Crystal; System; Method; Remark; Fermi contact hyperfine constant of ⁷⁵As [MHz]; Axial hyperfine interaction parameter b for ⁷⁵As (where A∥ = a + 2b) [MHz]
GaAs; (O_As + V_Ga) complex, charge 0, spin 1, about Cs symmetry, nucleus: As with 4 Ga at 2.45 to 2.48 Å, 4.11 Å from the atom with the most spin, mean of 2 alike; DD-PBE0 on HSE06 geometries; the isotropic part lacks core polarization; 6.00; 8.53